First-principles data

DFT-HSE06 predicts that intermetallic Ni7Ga (No. 139) has a computed energy band gap of 0.00 eV.